compound & space group & case & functional & result \\
\hline
ε-Ag3Sn & Pmmn & +1.5% biaxial strain in the (010) plane & DFT-LDA & DOS within ~0.2 eV of E$_F$ 0.273 states/eV per atom \\
TiPdNi2Si4 & Pm & -1% biaxial strain in the (001) plane & revPBE & DOS within ~0.2 eV of E$_F$ 0.598 states/eV per atom; strain energy per atom 1.465 meV/atom; ⟨σ$_∥$⟩ (tension positive) -1.550 GPa \\